First-principles data

* gaseous i-C3F7OCH3, name: heptafluoroisopropyl methyl ether: ωB97M-V//ωB97X-D3(BJ) O 2p component of the MO hosting the attached electron after dissociation of the anion 74 %, C 2p component of the MO hosting the attached electron after dissociation of the anion 9 %, F 2p component of the MO hosting the attached electron after dissociation of the anion 7 %, C 2s component of the MO hosting the attached electron after dissociation of the anion 6 %, excess-electron orbital RMS radius, dissociated anion 1.4 Å